DFT results

- gaseous SiF3(hfac), name: trifluoro(hexafluoroacetylacetonato)silane: ωB97X-D3(BJ) smallest F-Si-O angle 75 degrees, largest F-Si-O angle 179 degrees, O-Si-O angle 81 degrees